Calculated properties

N3Sb12TeVZr19 (space group P312) by r²SCAN → magnetic moment 0.00 Bohr magnetons per atom
AgPd3O6 (space group Cmmm) by r²SCAN → magnetic moment 0.08 Bohr magnetons per atom
Hf11N16Nb5 (space group P-6m2) by r²SCAN → magnetic moment 0.00 Bohr magnetons per atom
D019 GaTi3 (space group P63/mmc) by r²SCAN → magnetic moment 0.00 Bohr magnetons per atom
Gd3Ir (space group Pnma) by r²SCAN → magnetic moment 5.75 Bohr magnetons per atom
La4Mo6O23Te (space group P1) by r²SCANh → magnetic moment 0.00 Bohr magnetons per atom
Ba3O6Ru (space group P21/c) by r²SCAN+rVV10 → magnetic moment 0.00 Bohr magnetons per atom
NbPd (space group P4/mmm) by r²SCAN → magnetic moment 0.00 Bohr magnetons per atom
Al4B12Co25LiNi15Sr (space group R3m) by r²SCAN → magnetic moment 0.66 Bohr magnetons per atom
Cu3Sb4Sm3 (space group I-43d) by r²SCAN+rVV10 (remark: 4f moments left out) → magnetic moment 0.00 Bohr magnetons per atom
lithium lanthanum orthosilicate (LiLaSiO4) (space group Pnma) by r²SCAN → magnetic moment 0.00 Bohr magnetons per atom
AlLa4O20Ta4TiTl (space group P21) by r²SCAN → magnetic moment 0.00 Bohr magnetons per atom
InSnTe3 (space group R3m) by r²SCAN → magnetic moment 0.00 Bohr magnetons per atom
raspite (lead tungsten oxide) by r²SCAN → magnetic moment 0.00 Bohr magnetons per atom
Al3HgZn2 (space group P63/mmc) by r²SCAN → magnetic moment 0.00 Bohr magnetons per atom
N8Sc5Ta2 (space group Cmcm) by r²SCAN → magnetic moment 0.00 Bohr magnetons per atom